DFT results

crystal, symmetry, system, functional, result, measured
PbFCl-type lead fluoroiodide, -, -, r2SCAN+rVV10, magnetic moment 0.0 μB per atom, -
ATO-type SiO2 with 8 NH bridges, -, -, PBE-D3, refractive index 1.548; static permittivity 4.20; density 2.03 g/cm³, -
Mo6W2PtSe16, No. 156, -, r2SCAN+rVV10, magnetic moment 0.0 μB per atom, -
AlTi2C MAX phase, -, -, r²SCAN, density 4.04 g/cm³; energy above competing phases -13 meV/atom; cohesive energy 5.94 eV/atom; states at Fermi level 0.31 per eV per atom, density = 4.1 g/cm³ (211 MAX phase)
Ba2P7Cl, No. 11, -, HSE, calculated band gap 2.1 eV, -
Ir3RhSr2, No. 166, -, r²SCAN, density 12.45 g/cm³; cohesive energy 5.39 eV/atom; states at Fermi level 0.74 per eV per atom, -
Al2TeO6, No. 70, -, r2SCAN+rVV10, density 4.85 g/cm³; energy above competing phases 88 meV/atom; cohesive energy 5.38 eV/atom, -
Al8Ga28N36:Hg, -, -, "HSE06 level and multiphonon plus radiative capture, with detailed balance", DLTS peak temperature 628 K, -
complex of a 4-fold coordinated vacancy with neighboring Nb and Mg atoms in HfO2 for Δμ(O) = −1.8 eV, -, -, HSE, depth of the first electron 2.30 eV; optical depth of the first electron 3.37 eV; correlation energy U 0.582 eV, -
rutile-type ruthenium dioxide (101), -, -, GGA-PBE, work function 5.2 eV, "RuO2 (P42/mnm): work function = 5 eV (approximate, electrode)"
Sc2KF7 (110), No. 65, -, r²SCAN, ionization energy 9.0 eV, -
InNi4La (100), No. 216, treated as non-magnetic, r²SCAN, surface energy 1.3 J/m², -